Formula; System; Functional; Remark; ΔEB(In 1s, initial state) with respect to the pristine-film In average [eV]; In 1s binding energy shift without final-state effects, relative to the same atom in the absence of the defect [eV]
a-InGaZnO4 (cooling rate 270 K/ps); "In atom (bonded to 5 O; 3.42 Å from the defect) at interstitial H (charge -1; as a hydroxyl; nearest metals Ga at 2.2 Å, In at 2.6 Å, In at 2.6 Å, Zn at 2.9 Å and In at 3.4 Å)"; DFT-r2SCAN; "not checked against measurements; a learned potential made the glass; it may ionize in a larger cell; metals trap two of the electrons, and in HSE06 such forms are almost never as stable as charge +1; without the cell's charged background, about 0.2 eV higher per unit of positive charge; with the core hole its sign may differ"; 0.04; 0.03